Calculated properties

Within r2SCAN, Rh5Pt (P4/mmm) is found to have a mean density of states in a window of roughly ±0.2 eV centred on E_F of 1.357 states/eV per atom.
Within SOGGA, La4Pd2Sn5 (110) (C2/m) (12.9 Å thick film) is found to have a work function φ of 3.80 eV.